Computed values

At the PBEsol+DMFT level, the zinc nickel antimonide ZnNiSb2 in P-3m1, #164 shows a maximum long-time d-shell magnetic moment in the paramagnetic phase of 0.055 Bohr magnetons, an instantaneous d-shell moment (maximum over sites) of 0.954 Bohr magnetons and a m*/m_band of 1.107. According to PBEsol+DMFT, SrNiSeO6 in P312, #149 has a maximum long-time d-shell magnetic moment in the paramagnetic phase of 0.046 Bohr magnetons and an instantaneous d-shell moment (maximum over sites) of 1.176 Bohr magnetons. At the PBEsol+DMFT level, manganese gallate (MnGa2O4) in P-3m1, #164 (remark: not the ground state) shows a maximum long-time d-shell magnetic moment in the paramagnetic phase of 4.823 Bohr magnetons and an instantaneous d-shell moment (maximum over sites) of 4.840 Bohr magnetons. At the PBEsol+DMFT level, the Co-Al-Ru-Cu compound Co2Al3RuCu2 in I4mm, #107 shows a maximum long-time d-shell magnetic moment in the paramagnetic phase of 0.428 Bohr magnetons, an instantaneous d-shell moment (maximum over sites) of 1.536 Bohr magnetons and a m*/m_band of 1.595. According to PBEsol+DMFT, the Fe-Ni-Cu compound Fe2Ni3Cu in P4/mmm, #123 has a maximum long-time d-shell magnetic moment in the paramagnetic phase of 2.090 Bohr magnetons and an instantaneous d-shell moment (maximum over sites) of 2.505 Bohr magnetons. According to PBEsol+DMFT, the V-Ni compound VNi5 in F-43m, #216 (in the ZrNi5 lattice) has a maximum long-time d-shell magnetic moment in the paramagnetic phase of 0.563 Bohr magnetons, an instantaneous d-shell moment (maximum over sites) of 2.172 Bohr magnetons and a m*/m_band of 1.860. According to PBEsol+DMFT, titanium monoselenide (TiSe) in P63/mmc, #194 ([0001] axis strained uniaxially by -0.5%) has a maximum long-time d-shell magnetic moment in the paramagnetic phase of 0.198 Bohr magnetons, an instantaneous d-shell moment (maximum over sites) of 1.653 Bohr magnetons and a m*/m_band of 1.296. At the PBEsol+DMFT level, L12 Mn3Pt in Pm-3m, #221 ([110] axis strained uniaxially by +1.2%) shows a maximum long-time d-shell magnetic moment in the paramagnetic phase of 3.776 Bohr magnetons and an instantaneous d-shell moment (maximum over sites) of 3.893 Bohr magnetons.